First-principles data

1. BAs (F-43m), interstitial He at the coherent twin boundary on (111), a rotation twin, charge 0, relative to its lowest site in the bulk: HSE06 on r2SCAN geometries (VASP) (remark: not checked against measurements) E$_{site}$ (0.1 Å from the fault midplane toward the anion face, neighbors: 3 B + 3 As) -0.414 eV
2. Au (Fm$\bar{3}$m), Ga replacing Au at the coherent twin interface with (111) twin plane, relative to the bulk site: r2SCAN (VASP) (remark: not checked against measurements) E$_{seg}$ (hexagonal stacking, 0.0 Å from the fault midplane) -0.023 eV, site energy ΔE in a cubic (ABC) stacking environment, 2.4 Å from the central plane of the planar defect -0.013 eV, site energy ΔE in a cubic (ABC) stacking environment, 4.8 Å from the central plane of the planar defect -0.003 eV
3. Ag (Fm$\bar{3}$m), B in an interstitial site at the coherent twin boundary with (111) twin plane, referenced to its energetically preferred bulk position: r2SCAN (VASP) (remark: not checked against measurements) site energy ΔE for 6-fold Ag coordination, 1.2 Å from the central plane of the planar defect -0.061 eV, site energy ΔE for 6-fold Ag coordination, 3.6 Å from the central plane of the planar defect -0.001 eV
4. W (Im$\bar{3}$m), Ru impurity on the (110) surface, unreconstructed vicinal (5 4 $\bar{1}$) surface, steps along [1$\bar{1}$1], terrace width 11.6 Å, one Ru per 8.2 Å of step length, relative to Ru substituting for a surface-layer W atom at the terrace center: PBEsol (remark: not checked against measurements) substitutional site energy at a step-edge W position -0.36 eV, relative energy of the solute on a first-layer W lattice site at the base of the step 0.40 eV, E$_{site}$ (solute adatom attached to the step, μ_W = E$_{bulk}$ per atom) 0.07 eV, energy of the terrace adatom site, with the extra W atom at its bulk chemical potential 0.37 eV
5. Cu (Fm$\bar{3}$m), Pt impurity on the (100) surface, unreconstructed vicinal (9 $\bar{1}$ 1) surface, steps along [011], terrace width 11.4 Å, one Pt per 7.6 Å of step length, relative to Pt substituting for a surface-layer Cu atom at the terrace center: r2SCAN+rVV10 on rescaled PBEsol geometries (remark: not checked against measurements) substitutional site energy at a step-edge Cu position 0.03 eV, relative energy of the solute on a first-layer Cu lattice site at the base of the step -0.24 eV, E$_{site}$ (solute adatom attached to the step, μ_Cu = E$_{bulk}$ per atom) 0.60 eV, energy of the terrace adatom site, with the extra Cu atom at its bulk chemical potential 1.16 eV
6. Al3 Sc1 (Pm$\bar{3}$m), Mo replacing Al at the coherent twin interface with (111) twin plane, reflection twin, referenced to its site in the bulk: r2SCAN (VASP) (remark: not checked against measurements) site energy at 0.0 Å from the fault center with 8 Al and 4 Sc neighbors -0.098 eV, site energy at 2.3 Å from the fault center with 8 Al and 4 Sc neighbors -0.041 eV, site energy at 4.7 Å from the fault center with 8 Al and 4 Sc neighbors 0.020 eV